At the r2SCAN+rVV10//rev-vdW-DF2 level, CH3CH(CH2)NCHCNCCH2 adsorbate on Ni-terminated δ-Ni2Si(100) (lattice axes b < a < c) (remark: the same calculation in rev-vdW-DF2 missed its lab check) shows a formation energy referenced to gas-phase CH4, NH3 and H2 of 9.35 eV.